Simulation summary

At the PET-MAD-S 1.6 (machine-learned potential) level, Rb2I2Br3Cl (#160) shows a volume of 37 Å3/atom. At the SevenNet-l3i5 (machine-learned potential) level, Ta4Hf3NbC4 (P1) shows a volume of 15 Å3/atom.